First-principles data

* MnCo4Ge6 (I-42m): r²SCAN net moment 0.5 μB/atom
* Ca2CuF8 (C2/m), (010) in-plane biaxial strain of +3%, no out-of-plane cell relaxation: PBEsol net moment 0.1 μB/atom
* V2FeNi5 (Cmmm), lattice parameters set to V2FePt5 values: PBEsol (remark: doubtful) net moment 0.2 μB/atom
* Rh5Mn (P-3m1): HSE06 net moment 0.7 μB/atom
* NbCoNiAl (P-43m): PBEsol (remark: doubtful) net moment 0.3 μB/atom
* CuV2O6 (P-1): HISS net moment 0.1 μB/atom
* SrCaNi4F12 (C2/m): HSE06 net moment 0.4 μB/atom
* MnGe2O5 (P-1), on the lattice of HgGe2O5: vdW-DF2 net moment 0.6 μB/atom
* Zr6FeZn5 (Immm): LDA net moment 0.0 μB/atom
* Mn2RuAuSb2 (P-4m2): rMS-RPBEl net moment 1.3 μB/atom
* Fe3Ir (P4/mmm), +3.6% biaxial strain in the (001) plane: LDA net moment 2.1 μB/atom
* Co4CuIn (F-43m), parallel spins: PBEsol net moment 1.0 μB/atom